Computed values

Sn_In with added H near the a-HfO2/a-In2O3 interface, 3.0 Å into the amorphous In2O3 from interface 1; hybrid DFT (HSE06) (remark: one site in one model; the glass itself may hold the carrier; includes a wider rearrangement of the stack; this method missed its lab check); +4/+2 CTL referenced to the VBM of amorphous In2O3: 1.14 eV